Simulation summary

crystal, system, method, remark, fragmentation energy at 0 K [eV]
gas-phase dissociation MoCl(NCMe)⁺ → MoCl⁺ + MeCN, NCMe: acetonitrile, ωB97M-V//ωB97X-D3(BJ), not checked against measurements, 2.64
gas-phase dissociation MoO2Cl(OiPr)⁺ → MoOCl(OiPr) + O⁺, -, ωB97M-V//ωB97X-D3(BJ), not checked against measurements; the ion is at best metastable, 9.61
gas-phase dissociation WMe⁺ → W + CH3⁺, -, ωB97M-V//ωB97X-D3(BJ), not checked against measurements; a ground state's spin is unsure, 5.15
MoO(NH2) + O⁺ dissociation channel of isolated MoO2(NH2)⁺, -, ωB97M-V//ωB97X-D3(BJ), not checked against measurements, 11.60
reaction IrCl(PF3)2⁺(g) → Ir(PF3)2⁺(g) + Cl(g), -, ωB97M-V//ωB97X-D3(BJ), not checked against measurements, 3.05
CHCl + I⁺ dissociation channel of isolated CHClI⁺, -, ωB97M-V//ωB97X-D3(BJ), not checked against measurements; a ground state's spin is unsure, 4.58
the gas-phase dissociation MoF2Cl3⁺ → MoF2Cl2⁺ + Cl, -, ωB97M-V//ωB97X-D3(BJ), not checked against measurements, 1.78
gas-phase dissociation ZrCp2Me2⁺ → ZrCpMe2⁺ + Cp, -, ωB97M-V//ωB97X-D3(BJ), not checked against measurements, 2.58
gas-phase dissociation PhPO3H2⁻ → C6H6O2P⁻ (SMILES O=[P](O)c1ccccc1) + OH, parent molecule: phenylphosphonic acid, ωB97M-V//ωB97X-D3(BJ), not checked against measurements; the ion is at best metastable, 2.83
the gas-phase dissociation SnH2F⁻ → SnH2⁻ + F, -, ωB97M-V//ωB97X-D3(BJ), not checked against measurements, 5.08
gas-phase dissociation Cu(OH)(dmap)⁺ → Cu(OH) + dmap⁺ (rearranged), dmap: 1-dimethylamino-2-propoxo, ωB97M-V//ωB97X-D3(BJ), not checked against measurements; a ground state's spin is unsure; the ion is at best metastable, -0.23
gas-phase dissociation SnMe3(CH2Ph)⁺ → SnMe2(CH2Ph) + CH3⁺, -, ωB97M-V//ωB97X-D3(BJ), not checked against measurements, 5.23
gas-phase dissociation TiMeCl⁺ → TiMe + Cl⁺, -, ωB97M-V//ωB97X-D3(BJ), not checked against measurements, 10.61
the gas-phase dissociation Ti(vinyl)(OMe)3⁺ → Ti(OMe)3⁺ + C2H3, -, ωB97M-V//ωB97X-D3(BJ), not checked against measurements, 1.33
gas-phase dissociation PCl2(OEt)⁺ → PCl(OEt)⁺ + Cl, -, ωB97M-V//ωB97X-D3(BJ), not checked against measurements, 1.65
the gas-phase dissociation La(tBu)Cl2⁻ → LaCl2 + tBu⁻, -, ωB97M-V//ωB97X-D3(BJ), not checked against measurements, 3.66
the gas-phase dissociation C5Me5H⁺ → C10H15 (SMILES [CH2]C1=C(C)C(C)C(C)=C1C) + H⁺, parent molecule: pentamethylcyclopentadiene, ωB97M-V//ωB97X-D3(BJ), not checked against measurements, 10.07
gas-phase dissociation CH2SiMe3⁺ (rearranged) → CH3Si(CH)(CH3)2 + H⁺, parent molecule: trimethylsilylmethyl radical, ωB97M-V//ωB97X-D3(BJ), not checked against measurements, 11.46
gas-phase dissociation AlMe(SiH3)⁺ → AlMe⁺ + SiH3, -, ωB97M-V//ωB97X-D3(BJ), not checked against measurements, 2.99
gas-phase dissociation Rh(Me-amd)2⁻ → Rh(Me-amd) + Me-amd⁻, "Me-amd: N,N'-dimethylacetamidinato", ωB97M-V//ωB97X-D3(BJ), not checked against measurements; a ground state's spin is unsure, 2.76
the gas-phase dissociation InMe2(CH2Ph)⁺ → InMe(CH2Ph) + CH3⁺, -, ωB97M-V//ωB97X-D3(BJ), not checked against measurements, 5.44
dissociation of Mo(C2H4)⁺ into Mo and C2H4⁺ in the gas phase, -, ωB97M-V//ωB97X-D3(BJ), not checked against measurements, 4.69
gas-phase dissociation RuMeCl⁺ → RuMe⁺ + Cl, -, ωB97M-V//ωB97X-D3(BJ), not checked against measurements; a ground state's spin is unsure, 2.98
loss of SiH3 from gas-phase Ir(SiH3)(CO)2⁺ to form Ir(CO)2⁺, -, ωB97M-V//ωB97X-D3(BJ), not checked against measurements; a ground state's spin is unsure, 3.39
gas-phase fragmentation of the CF3CH2I⁻ anion to CF3⁻ and neutral CH2I, "parent molecule: 1,1,1-trifluoro-2-iodoethane", ωB97M-V//ωB97X-D3(BJ), not checked against measurements, 3.43
the gas-phase dissociation MnOCl2⁺ (rearranged) → MnCl2 + O⁺, -, ωB97M-V//ωB97X-D3(BJ), not checked against measurements; the double hybrid and the other functionals disagree, 5.69
gas-phase fragmentation [AlH(CF3)]⁺ (rearranged structure) → H⁺ + Al(CF3), -, ωB97M-V//ωB97X-D3(BJ), not checked against measurements, 9.13
the gas-phase dissociation NbBr4⁺ → NbBr3 + Br⁺, -, ωB97M-V//ωB97X-D3(BJ), not checked against measurements, 7.35
gas-phase dissociation Sn(OMe)3⁻ → Sn(OMe)2⁻ + OCH3, -, ωB97M-V//ωB97X-D3(BJ), not checked against measurements, 3.59
the gas-phase dissociation LuMe2⁺ → LuMe⁺ + CH3, -, ωB97M-V//ωB97X-D3(BJ), not checked against measurements, 2.74
gas-phase dissociation ZrCpCl⁻ → ZrCp⁻ + Cl, -, ωB97M-V//ωB97X-D3(BJ), not checked against measurements; a ground state's spin is unsure; spin-contaminated, 5.67
the gas-phase dissociation GeCl2(PMe3)⁻ → GeCl2⁻ + PMe3, -, ωB97M-V//ωB97X-D3(BJ), not checked against measurements, 0.25